low-density amorphous InGaZnO$_{4}$ (5.24 g/cm³), In atom (bonded to 5 O at 2.07 to 2.24 Å), defect-free, quenched sample 6 by HSE06 on r2SCAN geometries (remark: such values missed their lab check, which had only other elements; a learned potential made the glass) → C_Q (e²qQ/h) of ¹¹⁵In 79 MHz